Calculated properties

crystal	space group	system	functional	remark	result
gaseous toluene	-	C atom (bonded to 3 H and C), free gas-phase molecule	r2SCAN ΔSCF on r2SCAN+rVV10 geometries	-	EB(C 1s) (E_vac = 0, calibrated to one experimental line) 290.65 eV; C 1s chemical shift referenced to the carbon atom bonded to 4 H in the free CH4 molecule -0.19 eV; C 1s XPS shift due to initial-state effects, relative to C with 4 bonded H neighbors in CH4 vapor 0.50 eV; final-state component ΔE_final of the C 1s shift from C bonded to 4 H in CH4 gas -0.69 eV
reaction Ru(EtCp)2* + O* → Ru(cyclo[C(CHCH3)CHCHCHCH])(EtCp)* + OH* on Ru(10-11)	-	-	rev-vdW-DF2	this method puts whole depositions too far uphill	surface reaction energy ΔE, each adsorbate in its own cell -2.36 eV
gaseous BMe2(OtBu)	-	name: (tert-butoxy)dimethylborane	ωB97X-D3(BJ)	-	Hirshfeld charge on B 0.22 e; net Hirshfeld charge of each methyl (CH3) ligand -0.08 e; Hirshfeld charge on the tert-butoxide ligand -0.05 e
nickel (100) surface, bare before adsorption, with 12.5 × 10¹⁴ H atoms/cm² adsorbed	-	removal of one surface atom as Ni(g), periodic surface cell, 0.96 nm² in area	r2SCAN+rVV10	not checked against measurements; an upper bound	E_removal (easiest site found, any ligands from the surface) 5.51 eV
reaction Ru(EtCp)2* → Ru(cyclo[C(CHCH3)CHCHCHCH])(EtCp)* + H* on Al-terminated RuAl(100)	-	-	optB88-vdW//rev-vdW-DF2	the same calculation in rev-vdW-DF2 missed its lab check	reaction barrier measured from the adsorbed reactant 1.27 eV; Ea,app (from the gas-phase reactant) 0.39 eV
α-cristobalite SiO2(101) with 4.9 single silanols per nm²	-	reaction O-Hf(NEtMe)3* + tBuOH → O-Hf(NEtMe)2(OtBu)* + HNEtMe (co-reactant's ligand exchange; following O-H* + Hf(NEtMe)4 → O-Hf(NEtMe)3* + HNEtMe; the grafted Hf is bonded to one O and one OH of the surface), 1.63 nm² cell	r2SCAN+rVV10	this method missed its lab check on barriers; a higher saddle may lie on the way; a lower path may exist	forward reaction barrier from the adsorbed state 0.70 eV; TS energy vs. separated reactants -0.23 eV; barrier for the back reaction of the adsorbed products 1.16 eV; ΔE‡_overall, largest rise from any state to a subsequent one, desorption step included 0.83 eV
wurtzite InN	P63mc	Mg on In's site, charge -1, no free-carrier scattering, 1e20 defects/cm³, averaged over directions	r2SCAN + T-matrix and Boltzmann transport	this method missed its lab check on dopants that give free carriers; the defect's scattering is probably a little low	lattice thermal conductivity at room temperature with defect scattering from force-constant changes only 97.0 W/m-K
H interstitial in low-density amorphous InGaZnO4 (5.53 g/cm³)	-	-	HSE06 (relaxed in HSE06) + transition-state theory with r2SCAN prefactors	a learned potential made the glass; the activation energy is too high, to judge by measurements	standard deviation over samples of the activation energy of the defect's diffusivity at charge +1, 100 to 400 °C 0.11 eV
Ga12PdLu4	Im-3m, #229	crystal structure from r2SCAN	HSE06 + Boltzmann transport with a constant mean free path	the same calculation in r2SCAN missed its lab check	weak-field ordinary Hall coefficient at 295 K 1.26 ×10⁻¹⁰ m³/C
first transition state in the aqueous cleavage of the Si-O bond of Si(OSiH3)(OH)2-OSiH3 (a cluster model of SiO2) by water (helped by F⁻)	-	3 further explicit waters, etchant at 1 mol/L, associative path; at this point: Si-O forms	B3LYP-D4/C-PCM	-	length of the Si–O bond to the leaving group 1.645 Å; imaginary frequency magnitude 108 cm^-1; internuclear distance of the nascent Si–O bond 2.255 Å; angle between the incoming and leaving groups at the reaction center 79 deg
copper (110) surface, bare before adsorption, with 22.3 × 10¹⁴ O atoms/cm² adsorbed	-	reaction O(g) → O(surface), periodic surface cell, 0.72 nm² in area	RPBE//r2SCAN+rVV10	r2SCAN+rVV10 missed its lab check; a rebuilt layer, which a real surface needn't reach; r2SCAN+rVV10's magnetism here may be an artefact	cumulative average reaction energy up to this coverage, starting from zero -3.85 eV
dissociative (e,2e) reaction of gas-phase WCl4Br leading to neutral WCl3Br and the Cl⁺ ion	-	-	PBE0-D3(BJ)//ωB97X-D3(BJ)	not checked against measurements	thermodynamic energy threshold E_thr at 0 K 15.74 eV
surface-hydroxylated α-Al2O3(0001) with bridge-bonded OH at an areal density of 15.3 nm⁻²	-	band of the bend of OH bonded to two Al and Hf (the higher in wavenumber of 2 such; 2 modes per cell) at the reacting site after the step O-HfCl3* + H2O → O-HfCl2(OH)* + HCl (earlier: HfCl4 binds at O-H and loses Cl as HCl), computational cell 1.4 nm² in area	rev-vdW-DF2	such values missed their lab check in r2SCAN+rVV10; the product may have lower forms	intensity-weighted band center in the harmonic approximation 1079 cm^-1
dissociative electron ionisation of isolated HfCl4(CO) (products: HfCl4, CO⁺, 2 e⁻)	-	-	r2SCAN-D4//ωB97X-D3(BJ)	not checked against measurements	thermodynamic energy threshold E_thr at 0 K 14.11 eV
otherwise H-covered Ge(001)-2×1	-	band of the antisymmetric Ge-H stretch of GeH3 bonded to Ge (2 modes per cell) at the reacting site before the step GeH3* → GeH* + H2(g) (at the two atoms of one dimer (Ge-GeH3 and Ge-H)), 2.6 nm² cell	PBEsol	-	average length of the stretching bonds 1.537 Å
polar Pca2₁ Hf0.5Zr0.5O2 containing Co on 3.12% of cation sites together with compensating O-site vacancies on 1.56% of O sites	-	fully relaxed, one Zr16Hf15CoO63 SQS, uniform shift-across (SA) switching path through Pbcm, O passing through the cation planes	HSE06 on r2SCAN+rVV10 geometries	not checked against measurements	ferroelectric switching energy barrier 172.2 meV per formula unit